First-principles data

Q: What does HSE06 give for Ag2 Al1 Au1 Sc4 (#166)?
A: The V/N is 20 Å³/atom.

Task: estimate the PBEsol result for Hg3 Pb1 Te4 (#215).
Answer: heat of formation -0.1 eV per atom

Q: What does r2SCAN give for C2 In2 Mn1 Mo3 (#156)?
A: The ρ_calc is 8.613 g/cc, the mean distance to the closest neighbouring atom is 2.305 angstrom, the length of lattice vector a is 3.113 angstrom, the lattice constant c is 13.70 angstrom and the In-site bond distance averaged over the first neighbor shell is 3.108 angstrom.

Q: What does r2SCAN give for Ac2 Hf1 N2 Se2 (#139)?
A: The calculated VBM–CBM gap is 1.5 eV.